1. Si in Fd-3m, knocked-on silicon atom, 144-atom simulation box at 0 K, one trajectory at recoil energy 15.7 eV, 4 bonded Si neighbours, knock-on along [0.03 -1 0.37] at 43° to the direction towards one of them, Si atom 4.3 Å forward along the recoil axis and 1.2 Å off it: r2SCAN molecular dynamics recoil atom displacement after 3.26 fs 0.34 Å, recoil atom displacement after 5.51 fs 0.56 Å, recoil atom displacement after 7.86 fs 0.78 Å, recoil atom displacement after 11.73 fs 1.11 Å, recoil atom displacement after 17.46 fs 1.54 Å, recoil atom displacement after 25.22 fs 2.08 Å